Calculated properties

## MnIBr (P3m1, trigonal)
r²SCAN+rVV10 results
volume: 29.9 Å³ per atom

## Nb$_{3}$Te$_{4}$ (P6$_{3}$/m, hexagonal)
PBE results
net moment: 0.00 μB per atom

## Sr$_{3}$Os$_{2}$Tc$_{2}$O$_{12}$ (R32, rhombohedral)
r2SCAN results
net moment: 0.00 μB per atom

## lithium zirconium nitride (P-3m1, trigonal)
r²SCAN+rVV10 results
shear modulus: 124 GPa
Young's modulus: 290 GPa

## antiperovskite Lu$_{3}$InN
PBE results
density: 10.56 g/cm³
energy above competing phases: -67 meV/atom
cohesive energy: 4.98 eV/atom
states at Fermi level: 0.39 per eV per atom

## CsK2Bi (Fm-3m)
r²SCAN+rVV10 results
computed band gap: 1.06 eV

## LuCu$_{3}$ (Cmcm, orthorhombic), no spin
PBE results
bulk modulus: 100 GPa

## BiCuF$_{6}$ (C2/m, monoclinic)
r2SCAN results
net moment: 0.00 μB per atom